Simulation summary

C interstitial near the nitrided SiO2/4H-SiC interface on the polar faces, 2.2 Å into the amorphous SiO2 from interface 2, the C face, (000-1), of 4H-SiC against nitrided SiO2, bonded to 1 O + 1 Si at charge +2, bonded to 1 O + 2 Si at charge -2 / HISS (remark: one site in one model; includes a wider rearrangement of the stack; its rebonding leaves an atom further out short of a bond; the defect moves or rebonds away from this site; not converged with the cell's size; the same calculation in HSE06 missed its lab check) / ε(0/-2) − E_VBM, 4H-SiC: 3.64 eV
Ta2AlC [P63/mmc, no. 194], vacancy-mediated Ni diffusion, on the Al sublattice, in a pair with one Al vacancy / r2SCAN meta-GGA / m_Ni, lowest-energy state: 0 μ_B / relaxation volume Ω_rel of the lowest-energy state: -2.0 Å^3 / minimum Ni-Ta distance in the ground state: 2.84 Å / minimum Ni-Al distance in the ground state: 2.92 Å
post-reactive complex in the gas-phase reaction of RhF6 with HCOOH to give Rh(HCOO)F5 and HF, on the quartet potential energy surface / ωB97X-D3(BJ) / molar entropy at 298 K and 1 bar referenced to the isolated reactants: -122.8 J/(mol K) / sum of Hirshfeld charges on the atoms of the first reactant: -0.39 e / sum of atomic spin populations over the first reactant: 2.00
Rh(Me-amd)(CO)2(g) + Cl(g) → Rh(CH3NC(CH3)NCH2)(CO)2(g) + HCl(g), Me-amd: N,N'-dimethylacetamidinate / transition-state theory with Eckart tunneling on PW6B95-D3(BJ)//ωB97X-D3(BJ) (remark: not checked against measurements; in ωB97M-V at 300 °C it's limited by collisions, so only an upper bound; overstated, as the saddle lies below the reactants) / log10 rate constant (cm3 molecule-1 s-1, 100 °C, high-P limit): -9.4 / log10 rate constant (cm3 molecule-1 s-1, 200 °C, high-P limit): -9.3 / log10 rate constant (cm3 molecule-1 s-1, 300 °C, high-P limit): -9.3 / log10 rate constant (cm3 molecule-1 s-1, 400 °C, high-P limit): -9.3
aqueous-phase Si–O bond scission by HF + H3O⁺ in the SiO2 model cluster Si(OH)3-OSi(OH)2F, explicit solvation by 3 extra waters, 1 molar etchant in preassociated form, associative channel / ωB97M-V/SMD//B3LYP-D4 (remark: this method missed its lab check; the change with temperature is unreliable; a lower path may exist) / overall free-energy barrier ΔG‡ (80 °C, largest climb from the reactants or any earlier minimum): 73.1 kJ mol⁻¹ / log10 of the Eyring rate constant per bond (s⁻¹) at 80 °C and 1 M preassociated etchant: 2.1
underdense amorphous InGaZnO4 of density 5.24 g/cm³, H atom (neighbours Zn at 1.54 Å (which has 3 O), In at 2.31 Å (6 O); nearest O at 2.47 and 2.55 Å) at an O vacancy with one H 4.1 Å away (charge 0; as H on metal; the missing O was bonded to 2 In and 1 Zn; the metals nearest to the vacant site are In at 1.8 Å, In at 1.9 Å, Zn at 2.2 Å, Zn at 2.5 Å and In at 3.5 Å) / LAK on r²SCAN geometries (remark: not checked against measurements; a learned potential made the glass; this form is never the stable one in HSE06) / one-third of the trace of the ¹H hyperfine tensor: 8.0 MHz / principal hyperfine parameter Aii of ¹H (smallest in magnitude): 7.1 MHz / principal ¹H hyperfine coupling constant of intermediate magnitude: 7.5 MHz / largest-magnitude principal value of the ¹H hyperfine tensor: 9.3 MHz
β-Si3N4(0001) with 6.0 Cl and 6.0 NH per nm², recoil ejection of SiCl from the surface, kick along the outward normal to the group SiCl as a whole, which has 3 Si-N bonds to the surface and whose Si lies 1.80 Å below the highest atom, 1.50 nm² cell at 0 K, one trajectory after a recoil of 33.22 eV, the departing fragment being the kicked atoms with any ligands that hung on them, less any that have broken away / r²SCAN molecular dynamics / height of the departing fragment above its starting position at 5.39 fs: 0.53 Å / height of the departing fragment above its starting position at 10.87 fs: 1.04 Å / height of the departing fragment above its starting position at 16.49 fs: 1.53 Å / height of the departing fragment above its starting position at 23.2 fs: 2.06 Å / height of the departing fragment above its starting position at 29.08 fs: 2.51 Å / height of the departing fragment above its starting position at 36.12 fs: 3.02 Å
MoSi2 [I4/mmm, no. 139], vacancy-mediated La diffusion, on the Si sublattice, in a pair with one Si vacancy / optB86b-vdW on r²SCAN geometries (remark: the same calculation in r2SCAN missed its lab check; may not be converged with the cell's size) / activation energy for diffusion with a frozen-in vacancy concentration: -0.45 eV
Br/Si(100)-(2×1) (1 ML, one Br per dimer atom), Cl atom (in Cl2MoO2; bonded to Mo; one of 2 alike) of reacted MoO2Cl2 (turned into BrCl2MoO2 (with Br from the slab, on Si)), coverage = 0.85/nm2 / r²SCAN ΔSCF on r²SCAN+rVV10 geometries (remark: not checked against measurements; other products may be lower) / initial-state component of the Cl 2p3/2 binding energy shift with respect to Cl bound to Mo in gaseous MoO2Cl2: -0.74 eV
IrSi [Pnma], free-standing 1.26 nm thick (001) film, 16 atomic layers, both faces Si-terminated and cut 0.89 Å above the next Ir layer, 300 K, current along [010] / PBEsol on rescaled r²SCAN geometries (remark: not checked against measurements) / Sharvin conductance per width GSh/W at a Fermi-level offset of -0.2 eV: 10.2 G₀/nm / Sharvin conductance per width GSh/W at a Fermi-level offset of -0.1 eV: 10.3 G₀/nm / Sharvin conductance per width GSh/W at a Fermi-level offset of +0.1 eV: 12.1 G₀/nm / Sharvin conductance per width GSh/W at a Fermi-level offset of +0.2 eV: 11.7 G₀/nm
Si DB (three Si back bonds) with the DB atom replaced by B near the Si2N2O/Si(001) interface, in the silicon, 1.0 Å away from interface 2 / HISS (remark: one site in one model; shallow levels aren't counted) / q(EF = E_VBM), Si: 0.00 e / stable charge q with the Fermi energy at the bottom of the Si conduction band: -1 e
PbZrO3 [Pbam, no. 55], Fe dopant on a Pb site, Wyckoff site 4g, coordinated by 4 O atoms, average bond length 2.50 Å / HSE06 hybrid DFT (remark: a charge may not be stable; this method missed its lab check) / lower end of the stable charge-state range: -3 e
W-doped MgZnO2 (Pmc2₁) with 3.12% of the Mg sites replaced by W (6.6×10²⁰ cm⁻³), ordered alloy, periodic neutral dopants, undoped r2SCAN lattice, site symmetry m, no SOC / r2SCAN meta-GGA (remark: not checked against measurements; another form is close in energy, and other methods may prefer it) / Fermi energy measured from the bottom of the conduction band for rigid filling of the undoped host bands with as many electrons: 0.752 eV / rigid-band density of states at the Fermi level of the undoped host at the same electron concentration: 1.6e+21 per eV per cm³
surface step TiBr4* + SiI3* → TiBr3* + SiBrI3* at the Si-terminated (021) surface of C49-phase TiSi2 (axes a < c < b) / harmonic transition-state theory on optB88-vdW//rev-vdW-DF2 (remark: the same calculation in rev-vdW-DF2 missed its lab check on barriers; an adsorbed state has a lower form, perhaps behind a barrier; the surface itself rearranges; an adsorbate has partly split; close to its periodic image, so may depend on the cell's size; only an estimate, as no saddle converged; further bonds break past the saddle) / log10(kf/s⁻¹) at 200 °C, per site at unit coverages: 2.6 / log10(kf/s⁻¹) at 300 °C, per site at unit coverages: 4.3 / log10(kf/s⁻¹) at 400 °C, per site at unit coverages: 5.4
bare (010) facet of β-phase Ga2O3, band of the antisymmetric Si-C stretch of CH3 bonded to Si (mixed with the rock of CH3 bonded to Si; one mode per cell) at the reacting site after the step SiMe3(NMe2) → SiMe3* + NMe2*, in-plane cell area of 1.4 nm² / DFT (PBEsol) (remark: the product may have lower forms) / ⟨d⟩ of the stretching bonds: 1.872 Å
interstitial Nb atom in amorphous hydrogenated silicon carbonitride, a-SiCN:H, containing 39 at.% H, q = +3, midgap Fermi level, mean over the most stable site in each supercell / r²SCAN+rVV10 on r²SCAN geometries (remark: not checked against measurements; the glass is a bond-switching model; the glass settled further in some cells) / solution energy relative to bulk Nb: 6.42 eV / insertion energy relative to an isolated Nb atom: -0.34 eV
RhCl3 + (CH3)3CNH2 → Rh((CH3)3CNH)Cl2 + HCl (protonolysis, gas phase) / PBE0-D3(BJ)//ωB97X-D3(BJ) (remark: the same calculation in ωB97M-V missed its lab check on activation energies; a ground state's spin is unsure) / enthalpic barrier at 298 K from infinitely separated reactants along the singlet reaction path: -33.0 kJ mol⁻¹
a single Ag adatom on Cu(110) / DFT (PBEsol) (remark: the same calculation in r2SCAN+rVV10 missed its lab check on barriers) / lowest hopping diffusion barrier: 0.297 eV / hopping diffusion barrier along the second easiest direction: 1.075 eV / Ea (exchange mechanism, adatom with surface atom): 0.446 eV
short-circuited TiN(111)/Pca2_1-Hf0.5Zr0.5O2(001)/TiN(111) heterostructure with each electrode terminated by its N plane, 8 cation planes thick, ordered alloy, rock-salt TiN strained to fit the film, abrupt single-domain model, polarization counted from cubic fluorite, with 1 O added for each outermost cation at its top interface, at the bottom electrode / PBEsol with a finer k-mesh on r²SCAN+rVV10 geometries (remark: the same calculation in r2SCAN+rVV10 missed its lab check; an electrode reconstructed; sensitive to spin; includes any change in the interface's bonding) / change in electron Schottky barrier height on polarization reversal (P away from minus toward the electrode): -2.08 eV
GaN, P dopant on a N site next to a Ca dopant on a Ga site, charge 0, spin 1/2, about C3v symmetry, nucleus: Ca with 4 N at 2.18 to 2.58 Å and 1 P at 2.61 Å, part of the defect, 2.61 Å from the atom with the most spin / r²SCAN on HSE06 geometries (remark: the isotropic part lacks core polarization) / isotropic hyperfine coupling constant a_iso of ⁴³Ca: -19.4 MHz / anisotropic ⁴³Ca hyperfine constant b (A∥ = a + 2b): -5.46 MHz
α-quartz GeO2, vanadium dopant on a Ge site / HSE06 hybrid DFT (remark: this method missed its lab check) / maximum stable charge state: 1 e / lower end of the stable charge-state range: -1 e
amorphous In-Ga-Zn oxide (In:Ga:Zn = 1:1:4), O atom (neighbours Zn at 1.88 Å (which has 4 O), Zn at 1.92 Å (4 O), In at 2.27 Å (6 O), Zn at 2.47 Å (4 O); 2.57 Å from the defect) at an O vacancy with one H 2.9 Å away (charge -1; as H on metal; the missing O was bonded to 4 Zn; the metals nearest to the vacant site are Zn at 1.1 Å, Zn at 1.6 Å, Zn at 2.2 Å, Zn at 3.2 Å and Zn at 3.3 Å) / HSE06 ΔSCF on r²SCAN geometries (remark: not checked against measurements; a learned potential made the glass; metals trap two of the electrons, and in HSE06 such forms are almost never as stable as charge +1; includes a lasting rearrangement of the glass; without the cell's charged background, about 0.2 eV higher per unit of positive charge) / O 1s core-level binding energy shift relative to the O average in the defect-free film: -0.88 eV
homogeneous gas reaction in which In(CH3)3 and BBr3 swap ligands to yield In(CH3)2Br and BBr2CH3 / transition-state theory with Eckart tunneling on ωB97M-V//ωB97X-D3(BJ) (remark: not checked against measurements) / log10 rate constant (cm3 molecule-1 s-1, 100 °C, high-P limit): -18.0 / log10 rate constant (cm3 molecule-1 s-1, 200 °C, high-P limit): -17.4 / log10 rate constant (cm3 molecule-1 s-1, 300 °C, high-P limit): -17.1 / log10 rate constant (cm3 molecule-1 s-1, 400 °C, high-P limit): -16.8
reaction Ir(CH2CHCHCH2)(Cp)* → Ir(CH2CHCCH2)(Cp)* + H* on Ir(111) precovered with 5.6 NH per nm², in-plane cell area 1.61 nm² / rev-vdW-DF2 (remark: the layer has a lower arrangement that the search missed; counts from the reactant's rearranged layer; the top may be too high, as its layer is in a higher form than the reactant's; the search may have missed a lower arrangement of the layer) / length of the breaking C-H bond in the transition state: 1.41 Å / absolute value of the transition-state imaginary frequency, frozen slab: 445 1/cm / Bader charge on the adsorbate in the transition state (net): -0.06 e / zero-point energy contribution to the forward activation barrier: -0.18 eV